Calculated properties

[DFT-r2SCAN] Al₃Cu₂ in P3̄m1: Cu-projected mean phonon frequency = 161 1/cm, Al-projected mean phonon frequency = 260 1/cm
[DFT-r2SCAN] Sn₂Ru in I4/mcm: Ru-projected mean phonon frequency = 136 1/cm, Sn-projected mean phonon frequency = 121 1/cm
[r2SCAN+rVV10] Fe2SeS in P4mm: Fe-projected mean phonon frequency = 196 1/cm, Se-projected mean phonon frequency = 155 1/cm, S-projected mean phonon frequency = 260 1/cm
[DFT-r2SCAN] CuDy₃GeS₇ in P6₃: Dy-projected mean phonon frequency = 99 1/cm, Cu-projected mean phonon frequency = 146 1/cm, Ge-projected mean phonon frequency = 217 1/cm, S-projected mean phonon frequency = 254 1/cm